DFT results

Formula & Symmetry & System & Method & Remark & Result \\
\hline
Zn$_{4}$CdSe$_{3}$Te$_{2}$ & Cm, monoclinic & +1.6% biaxial strain in the (001) plane & DFT-HSE06 & - & calculated energy gap 1.65 eV \\
Hf$_{4}$Ca$_{3}$SrSb$_{8}$ & R-3m, rhombohedral & at 6 GPa & LAK & - & DOS near E$_{F}$ (about ±0.4 eV) 0.194 states/eV per atom \\
Nb$_{10}$Ta & C2/m, monoclinic & at 15 GPa & DFT-PBEsol & - & DOS near E$_{F}$ (about ±0.4 eV) 1.275 states/eV per atom \\
Al$_{2}$GaSc$_{3}$N$_{6}$ & Cm, monoclinic & -0.8% uniaxial strain along [001] & PET-MAD-S 1.6+D3(BJ) (machine-learned potential) & - & cell volume per atom 11.9 Å³ per atom \\
GaBN$_{2}$ & P3m1, trigonal & -1% biaxial strain in the (0001) plane & DFT-PBEsol & - & reciprocal of the direction-averaged inverse hole effective mass 0.719 mₑ; strain energy 3.038 meV atom⁻¹; mean in-plane stress σ$_{∥}$ (positive = tensile) -5.522 GPa \\
γ-TiAl & P4/mmm & - & HSE03 & - & cell volume per atom 16.1 Å³ per atom \\
InFe$_{6}$Si & R-3m, rhombohedral & - & DFT (LDA) & doubtful: the result may owe much to the strain of another method's geometry & DOS near E$_{F}$ (about ±0.2 eV) 0.948 states/eV per atom; spin polarization ratio near the Fermi energy -36.59 % \\
GaNbTaC & Pm, monoclinic & - & DFT-r2SCAN & - & calculated energy gap 0.00 eV \\
C$_{4}$N$_{5}$Se$_{3}$ & P-1, triclinic & -2% biaxial strain in the (001) plane & r2SCAN+rVV10 & - & strain energy 2.232 meV atom⁻¹; mean in-plane stress σ$_{∥}$ (positive = tensile) -1.356 GPa \\
SnAuAg$_{2}$ & P3m1, trigonal & - & DFT (LDA) & - & cell volume per atom 18.3 Å³ per atom \\
TiSn$_{3}$TeSe$_{7}$ & Cm, monoclinic & - & mBEEF & doubtful: the gap is so narrow that the bands may be crossed or inverted & calculated direct band gap 0.080 eV \\
Fe$_{2}$N & P-3m1, trigonal & - & WC & doubtful: it includes the strain energy of another functional's geometry & total-energy difference E − E_P-31m 134.8 meV atom⁻¹ \\
Cd₅SSeTe₃ & No. 160 & (0001) biaxial strain, ε = +1.5% & DFT-HSE06 & - & calculated energy gap 1.06 eV \\
NbFePb$_{2}$O$_{6}$ & Fm-3m, cubic & +2.4% uniaxial strain along [110], other dimensions held & DFT-HSE06 & not the ground state & mean distance to the closest neighbouring atom 2.152 angstrom; shortest Fe–neighbor distance in the first coordination shell 2.012 angstrom; distance from iron to the furthest atom in its first coordination sphere 2.048 angstrom \\
Sn$_{2}$Au$_{2}$Np & I4/mmm, tetragonal & - & DFT (LDA) & not the ground state & cell volume per atom 22.3 Å³ per atom \\
MnSr$_{3}$N$_{3}$ & P6$_{3}$/m, hexagonal & +1% biaxial strain in the (0001) plane, other dimensions held & DFT-PBEsol & doubtful & spin polarization ratio near the Fermi energy 54.82 % \\
Hf2CoSi2 & C2/m & +3% biaxial strain in the (001) plane & DFT-r2SCAN & - & distance from hafnium to the furthest atom in its first coordination sphere 3.459 angstrom; relative change in the (001) interplanar spacing -1.722 % \\
ZnNiO2 & R3m & spins parallel & rev-vdW-DF2+U & - & DOS near E$_{F}$ (about ±0.4 eV) 0.270 states/eV per atom; spin polarization ratio near the Fermi energy -99.85 %; largest on-site spin moment 1.648 μ_B \\
SeO$_{2}$ & Pmc2$_{1}$, orthorhombic & -0.75% biaxial strain in the (100) plane & HSE06+D3 & - & calculated energy gap 5.17 eV \\
In3Ga2AlP6 & Pm & at 6 GPa & HSE06@PBE & - & calculated direct band gap 2.004 eV \\
Au$_{3}$Ti$_{2}$ & Cmcm, orthorhombic & - & DFT-PBEsol & - & DOS near E$_{F}$ (about ±0.2 eV) 0.651 states/eV per atom; spin polarization ratio near the Fermi energy 28.20 %; largest on-site spin moment 0.565 μ_B \\
NbTiN & P4/nmm, tetragonal & on the lattice of ZrNbN & DFT-HSE06 & - & calculated energy gap 0.00 eV \\
AlCoRuZr & F-43m, cubic & on the lattice of ZrRuCoGa & PET-OMat-S (machine-learned potential) & - & B$_{0}$ 175 GPa \\
Ti$_{3}$SSe$_{3}$Te$_{2}$ & P3m1, trigonal & on the lattice of Hf3SSe3Te2 & r2SCAN+D3(BJ) & - & mean distance to the closest neighbouring atom 2.612 angstrom; ⟨d⟩ from the Ti site to its 6 NNs 2.649 angstrom \\